Task: estimate the r²SCAN+D3(BJ)-ATM+SOC result for ordered Si$_{1.5}$Sn$_{0.5}$C [No. 156] (+1.5% biaxial strain in the (0001) plane, other dimensions held).
Answer: density of states within about 0.4 eV of the Fermi level 0.098 states/eV per atom, energy relative to the unstrained cell 6.584 meV/atom and mean in-plane stress, positive in tension 4.431 GPa

Task: estimate the LDA (VWN) result for Pt6CoSi7 [P4/mmm].
Answer: density of states within about 0.4 eV of the Fermi level 0.436 states/eV per atom

Task: estimate the OFR2 result for Ge$_{3}$Si$_{2}$C [No. 156] (+2% biaxial strain in the (10-10) plane).
Answer: density of states within about 0.4 eV of the Fermi level 0.136 states/eV per atom

Task: estimate the HSE06 hybrid DFT result for NbSTe [No. 8] (at 3 GPa) (remark: doubtful: the average over energy may be far from the value at the Fermi level itself, and can even change the other way).
Answer: density of states within about 0.4 eV of the Fermi level 0.450 states/eV per atom

Q: What does r2SCAN meta-GGA give for Ti2FePd9 [P4/mmm]?
A: The density of states within about 0.4 eV of the Fermi level is 0.466 states/eV per atom, the spin polarisation near the Fermi level is -18.34 %, the shear modulus (Hill average) is 84.71 GPa, the Young's modulus (Hill average) is 221.6 GPa, the elastic constant C11 is 269.6 GPa and the elastic constant C12 is 154.6 GPa.

Q: What does DFT-LDA give for MnFePtCo [Imm2] (-1.2% uniaxial strain along [100])?
A: The density of states within about 0.4 eV of the Fermi level is 1.455 states/eV per atom and the largest spin moment on one atom is 2.089 μB.

Task: estimate the HSE06 hybrid DFT result for BeCu$_{2}$PbSe$_{4}$ [No. 40].
Answer: density of states within about 0.4 eV of the Fermi level 0.187 states/eV per atom

Task: estimate the MGGAC result for Cu$_{5}$Co$_{7}$ [No. 156] (on the lattice of Ru5Co7).
Answer: density of states within about 0.4 eV of the Fermi level 0.673 states/eV per atom, spin polarisation near the Fermi level -57.03 % and largest spin moment on one atom 2.042 μB